According to r2SCAN+rVV10, Cs2 Li1 S4 Sb1 (#121) has a max. k_t² of 2.7 %, a maximum longitudinal piezoelectric strain coefficient of 16.7 pC/N, a highest longitudinal piezoelectric stress constant of 0.24 C m⁻², a max. clamped-film piezoelectric constant e31,f of 0.32 C m⁻², a largest g33 over all crystal orientations of 233.9 mV m/N and a (e31,f²/ε)_max of 1.5 GPa.

At the HSE06 level, rubidium tin fluoride (RbSnF₃) (#11) shows a computed direct band gap of 4.75 eV.

According to Boltzmann equation in r2SCAN+U, orthorhombic perovskite YCoO₃ has an average lattice thermal conductivity at 300 K from the Boltzmann transport equation with r2SCAN+U of 10.85 W/(m K) and an off-diagonal share of the phonon thermal conductivity at 300 K in an r2SCAN+U BTE calculation of 4 %.

At the r²SCAN level, SnS (R3) shows a volumetric mass density of 4.45 g/cm³ and a cohesive energy per atom of 3.56 eV atom⁻¹. Experiment gives SnS (Pnma) a cohesive energy of 682 kJ/mol (heats of formation). Experiment gives SnS (herzenbergite, Pnma) a density of 5.22 g/cm³.

At the r2SCAN+rVV10 level, Na2SrHgSb2 (Pmc21) shows a volume of 28.9 Å3/atom.

At the PBEsol level, sodium lithium magnesium antimonide (Na₂LiMg₃Sb₃) (#174) shows a volumetric mass density of 3.53 g/cm³.

According to r2SCAN+rVV10, Th3B2C3 (P2/m) has a largest principal value of the plasma frequency tensor of 4.33 eV and a largest minus smallest principal plasma frequency of 2.20 eV.

According to r²SCAN, Rh2IrH2 (I4/mmm) has a magnetic moment per atom of 0.26 μB per atom.

At the r²SCAN level, Ga (Fm-3m) shows a formation energy of 0.14 eV atom⁻¹.

According to r2SCAN+rVV10, cesium palladium bromide (Cs₂PdBr₄) (#123) has a formation energy of -1.36 eV atom⁻¹.

According to r²SCAN, B1 Be2 Cu1 S4 (#121) (temperature: 300) has a largest eigenvalue of κ_lat (r2SCAN, phonon BTE, T = 300 K) of 22.72 W/(m K), a directionally averaged lattice thermal conductivity κl at 300 K for a monoisotopic composition (Peierls–Boltzmann equation, r2SCAN) of 22.29 W/(m K), a Γ_4ph/Γ_total of heat-carrying phonons at 300 K (r2SCAN, BTE) of 6 % and a Λ50 at 300 K (phonon BTE, r2SCAN) of 187.0 nm.

At the PBEsol, Reuss's bound at 300 K level, YIn2 (Imma) shows a PBEsol Reuss bulk modulus KR at 300 K of 59.4 GPa.